Calculations on the nearest metal to an H on metal at interstitial H (charge -1) in non-crystalline In–Ga–Zn oxide with [In]:[Ga]:[Zn] = 2:1:2 with r²SCAN (remark: such values missed their lab check, which had only other elements; a learned potential made the glass; some sites aren't minima in HSE06; some sites include a lasting rearrangement of the glass; most sites probably have a lower form) yield a size of the quadrupole coupling C_Q of ¹¹⁵In (mean over 7 sites where that is In) of 212 MHz, a size of the quadrupole coupling C_Q of ¹¹⁵In (lowest of 7 sites where that is In) of 119 MHz, a size of the quadrupole coupling C_Q of ¹¹⁵In (highest of 7 sites where that is In) of 335 MHz, a scatter (1σ) of the size of the quadrupole coupling C_Q of ¹¹⁵In (over 7 sites where that is In) of 73 MHz, a size of the quadrupole coupling C_Q of ¹¹⁵In (mean over the 3 sites where it's bonded to 4 O and 1 H) of 224 MHz and a size of the quadrupole coupling C_Q of ¹¹⁵In (mean over the 3 sites where it's bonded to 5 O and 1 H) of 220 MHz.